| Compound | Space group | System | Functional | Remark | Result | measured |
|---|---|---|---|---|---|---|
| InGaAs2 | P3m1 | neutral In vacancy (site 1 of 3), 48-atom cell | HSE06 | doubtful: the moment doesn't fit the electron count, so bands are partly filled on this k-mesh | computed E_LUMO − E_HOMO 0.000 eV; net spin magnetisation per cell 2 Bohr magnetons; maximum local spin moment 0.339 Bohr magnetons | - |
| rutile SnO₂ | #136 | nitrogen replacing oxygen, +3% equibiaxial strain parallel to (001), N doping level 25% | LDA (VWN) | - | computed E_LUMO − E_HOMO 0.038 eV | - |
| InGa₂P₂As | #156 | nitrogen replacing phosphorus (next to 4 Ga), 1-in-8 replacement | PBE+D4 | - | computed E_LUMO − E_HOMO 0.000 eV | - |
| KHgAs | P63/mmc | - | PBEsol | - | computed E_LUMO − E_HOMO 0.000 eV | - |
| NaLiNb₂O₆ | #146 | nitrogen replacing oxygen (site 1 of 2), 1-in-24 replacement | PBEsol0 | - | computed E_LUMO − E_HOMO 3.062 eV; net spin magnetisation per cell 1 Bohr magnetons; maximum local spin moment 0.617 Bohr magnetons | - |
| SrPbTi₂O₆ | #25 | nitrogen replacing oxygen (site 4 of 4), 16.7% N-doped | HSEsol | - | computed E_LUMO − E_HOMO 1.734 eV; net spin magnetisation per cell 0.999 Bohr magnetons; maximum local spin moment 0.559 Bohr magnetons | - |
| MoTe₂ | - | antimony replacing tellurium in a sheet, 4.17% Sb-doped | PBEsol | - | computed E_LUMO − E_HOMO 0.000 eV | - |
| Sn₂S₃Se | #156 | antimony replacing tin (site 4 of 4), 1-in-12 replacement | LDA | - | computed E_LUMO − E_HOMO 0.000 eV | - |
| Si₇Ge₆Sn | #8 | neutral hydrogen interstitial, 42-site supercell | PBE | - | computed E_LUMO − E_HOMO 0.000 eV | - |
| CuGaW₂O₈ | #3 | fluorine replacing oxygen (site 4 of 4), 1-in-16 replacement | r²SCAN | - | computed E_LUMO − E_HOMO 0.333 eV | - |
| In₅Ga₂P₇ | #8 | neutral vacancy on the indium sublattice (site 3 of 3), 28-site supercell | PBE+D3(BJ) | doubtful: the moment doesn't fit the electron count, so bands are partly filled on this k-mesh | computed E_LUMO − E_HOMO 0.000 eV | - |
| MgZnO₂ | #8 | copper replacing magnesium (site 4 of 4), 1-in-8 replacement | HSE06 | - | computed E_LUMO − E_HOMO 2.895 eV; net spin magnetisation per cell 1 Bohr magnetons; maximum local spin moment 0.773 Bohr magnetons | - |
| Ge₂STe | #8 | neutral germanium interstitial, 36-site supercell | PBE | - | computed E_LUMO − E_HOMO 0.000 eV | - |
| Sn2Pb3Se4Te | I4mm | neutral Pb vacancy (next to 5 Se and 1 Te), 30-atom cell | LDA | - | computed E_LUMO − E_HOMO 0.000 eV | - |
| Hf2Sn2S3Se5 | Pm | Te substituting for Se (site 2 of 5), 1 in 10 | PBE+D3(BJ) | - | computed E_LUMO − E_HOMO 0.000 eV | - |
| w-AlN | - | neutral nitrogen interstitial, 36-site supercell | PBE0@PBE | - | computed E_LUMO − E_HOMO 2.449 eV; net spin magnetisation per cell 1 Bohr magnetons; maximum local spin moment 0.213 Bohr magnetons | - |
| NaScAg₂As₂ | #189 | - | PBEsol | - | computed E_LUMO − E_HOMO 0.000 eV | - |
| BC₂N | #17 | sulfur replacing nitrogen, 25% S-doped | PBEsol | - | computed E_LUMO − E_HOMO 0.000 eV | - |
| Ga₄AlAs₅ | #160 | neutral vacancy on the arsenic sublattice (site 2 of 5), 30-site supercell | optB88-vdW | - | computed E_LUMO − E_HOMO 0.000 eV | - |
| Mo₂Se₃Te | #31 | antimony replacing molybdenum (next to 3 Se and 3 Te), 1-in-8 replacement | LDA | - | computed E_LUMO − E_HOMO 0.000 eV | - |
| NiAs-type MnSe | P63/mmc | - | LDA | - | computed E_LUMO − E_HOMO 0.000 eV | - |
| 413 MAX phase Ti₄AlN₃ | - | - | PBE+rVV10L | - | computed E_LUMO − E_HOMO 0.000 eV | - |
| Ba₂TiSnO₆ | #38 | fluorine replacing oxygen (next to 1 Sn and 1 Ti), 16.7% F-doped | PBEsol | - | computed E_LUMO − E_HOMO 0.000 eV | - |
| Al₆As₅Sb | #156 | germanium replacing arsenic (site 2 of 5), 20% Ge-doped | r²SCAN0 | - | computed E_LUMO − E_HOMO 0.000 eV | - |
| cubic Ag₂O | - | neutral vacancy on the silver sublattice, 48-site supercell | LDA | - | computed E_LUMO − E_HOMO 0.000 eV; computed width of the largest electronic gap close to EF 0.204 eV | undoped Ag2O (Pn-3m): band gap = 1.2 eV |
| In2ScAlO4 | P-3m1 | neutral In-on-Sc antisite, 32-atom cell | optB88-vdW | - | computed E_LUMO − E_HOMO 0.000 eV | - |
| 2H-MoSe2 | P63/mmc | neutral Mo vacancy, 24-atom cell | optB88-vdW | - | computed E_LUMO − E_HOMO 0.000 eV | - |
| SiGe | P1 | neutral Ge vacancy (site 4 of 4), 32-atom cell | PBEsol | - | computed E_LUMO − E_HOMO 0.000 eV | - |
| ZrTiO₄ | #26 | phosphorus replacing oxygen (next to 2 Zr), 6.25% P-doped | B3LYP | - | computed E_LUMO − E_HOMO 2.249 eV; net spin magnetisation per cell 1 Bohr magnetons; maximum local spin moment 0.352 Bohr magnetons | - |
| Al₄B₄Sb₅As₃ | #156 | selenium replacing arsenic (next to 4 B), 1-in-9 replacement | PBE | - | computed E_LUMO − E_HOMO 0.000 eV | - |
| Ge₇Si | #156 | gallium replacing germanium (site 2 of 7), 3.57% Ga-doped | PBEsol | - | computed E_LUMO − E_HOMO 0.000 eV | - |
| SnGe₃ | #164 | indium replacing germanium (site 2 of 3), 1-in-24 replacement | HSE06 | doubtful: the step to a band edge, which was taken from another method's bands, may not hold here | computed E_LUMO − E_HOMO 0.000 eV | - |